NiCo (Pm-3m) was studied in LDA (VWN), where its density of states within about 0.2 eV of the Fermi level equals 1.813 states/eV per atom, its mean Fermi velocity equals 2.006 10⁵ m/s, its spin polarisation near the Fermi level equals -82.69 % and its largest spin moment on one atom equals 1.638 μB. Experiment gives NiCo (Fm-3m) an ordered moment of 1.8 μB (for Co, neutron diffraction).
Within MVS, HfPdCu (I4mm) (-1% equibiaxial strain in (110)) is found to have a density of states within about 0.2 eV of the Fermi level of 0.359 states/eV per atom and a mean Fermi velocity of 5.247 10⁵ m/s.
Within LDA, B4NAsSb2 (Amm2) is found to have a density of states within about 0.2 eV of the Fermi level of 0.092 states/eV per atom.
Within mBEEF, BaBiSeS (R3m) is found to have a density of states within about 0.2 eV of the Fermi level of 0.495 states/eV per atom and a mean Fermi velocity of 3.683 10⁵ m/s.
CsCl-type TiIr (at p = 4 GPa) was studied in PBEsol, where its density of states within about 0.2 eV of the Fermi level equals 1.671 states/eV per atom.
Within vdW-DF2, WMoIrCu (Pmm2) ([010] axis strained uniaxially by -1%) is found to have a density of states within about 0.2 eV of the Fermi level of 0.676 states/eV per atom and a mean Fermi velocity of 4.221 10⁵ m/s.
TiTa6Nb2 (P-3m1) was studied in SCAN, where its density of states within about 0.2 eV of the Fermi level equals 1.388 states/eV per atom.
LaNiO3 (Imma) was studied in PBEsol, where its density of states within about 0.2 eV of the Fermi level equals 0.370 states/eV per atom and its energy relative to the R-3c structure equals 0.31 meV/atom.
Pd2B (Pnnm) (+1.5% biaxial strain in the (001) plane) was studied in GAM, where its density of states within about 0.2 eV of the Fermi level equals 0.281 states/eV per atom.
Within LDA, PbZn4Te5 (R-3m) (remark: doubtful) is found to have a density of states within about 0.2 eV of the Fermi level of 0.303 states/eV per atom.
IrRu4Ni3 (P2/m) was studied in PBEsol, where its density of states within about 0.2 eV of the Fermi level equals 1.267 states/eV per atom, its shear modulus (Hill average) equals 160.2 GPa, its Young's modulus (Hill average) equals 408.4 GPa, its Poisson's ratio (Hill average) equals 0.275, its longitudinal speed of sound in a polycrystal equals 6.340 km/s and its transverse speed of sound in a polycrystal equals 3.535 km/s.
Ta2TiBi (Cmcm) was studied in SOGGA11, where its density of states within about 0.2 eV of the Fermi level equals 0.833 states/eV per atom.
Within WC, ScNi3B2 (P6/mmm) is found to have a density of states within about 0.2 eV of the Fermi level of 0.635 states/eV per atom.
Within rSCAN, TiTaNbCo (F-43m) is found to have a density of states within about 0.2 eV of the Fermi level of 1.021 states/eV per atom.
Hf3ScP2 (P-4m2) (same cell size and shape as Hf3ScAs2) was studied in GAM, where its density of states within about 0.2 eV of the Fermi level equals 0.616 states/eV per atom.
Within r²SCAN+SOC, Hf3Mo2C2N3 (R3m) (at 7.5 GPa) is found to have a density of states within about 0.2 eV of the Fermi level of 0.360 states/eV per atom.
Within LDA, Al5NAs2Sb2 (R3m) is found to have a density of states within about 0.2 eV of the Fermi level of 0.107 states/eV per atom.
Ru4IrCoSi2 (P-4m2) was studied in LDA, where its density of states within about 0.2 eV of the Fermi level equals 1.012 states/eV per atom and its largest spin moment on one atom equals 0.048 μB.
Within PBEsol, W2Si3C5 (Imm2) is found to have a density of states within about 0.2 eV of the Fermi level of 0.410 states/eV per atom.
Ir3Al3Si (R-3m) was studied in HISS, where its density of states within about 0.2 eV of the Fermi level equals 0.318 states/eV per atom, its shear modulus (Hill average) equals 96.62 GPa, its Young's modulus (Hill average) equals 254.2 GPa, its elastic constant C11 equals 384.9 GPa, its elastic constant C12 equals 180.6 GPa and its elastic constant C13 equals 140.4 GPa.
Within r2SCAN, WCo2Zn (P4/mmm) is found to have a density of states within about 0.2 eV of the Fermi level of 0.634 states/eV per atom, a mean Fermi velocity of 4.536 10⁵ m/s, a shear modulus (Hill average) of 111.4 GPa, a Young's modulus (Hill average) of 288.1 GPa, an elastic constant C11 of 402.1 GPa and an elastic constant C12 of 137.0 GPa.
SrMgAl3 (I-4m2) was studied in WC, where its density of states within about 0.2 eV of the Fermi level equals 0.270 states/eV per atom.
Within PBEsol, Co3Cu3Sb2 (Amm2) is found to have a density of states within about 0.2 eV of the Fermi level of 0.928 states/eV per atom, a spin polarisation near the Fermi level of -33.96 % and a largest spin moment on one atom of 0.960 μB.
SrCaCu2As2 (P-3m1) ([0001] axis strained uniaxially by -0.75%) was studied in LDA, where its density of states within about 0.2 eV of the Fermi level equals 0.115 states/eV per atom.